## Pd₁₄InTe (P4/mmm)
r²SCAN results
real permittivity ε′ at 633 nm: -11
imaginary permittivity ε″ at 633 nm: 19

## La₂Y₂In (R3̄m)
r²SCAN results
average QTAIM atomic volume of La: 30.6 Å^3
average QTAIM atomic volume of Y: 30.4 Å^3
average QTAIM atomic volume of In: 44.9 Å^3